Calculated properties

Task: estimate the r²SCAN result for an In atom (bonded to 6 O; 3.21 Å from the defect) at an O vacancy holding two H (charge +2; as one H on metal and a hydroxyl; the missing O was bonded to 1 In, 1 Ga and 2 Zn; nearest metals Ga at 1.8 Å, In at 2.1 Å, Zn at 2.4 Å, Zn at 2.5 Å and In at 3.5 Å) in melt-quenched amorphous InGaZnO<sub>4</sub> (quench rate 270 K/ps) (remark: such values missed their lab check, which had only other elements; a learned potential made the glass).
Answer: ¹¹⁵In nuclear quadrupole coupling constant (C_Q) -196 MHz and asymmetry parameter of the nuclear quadrupole interaction 0.82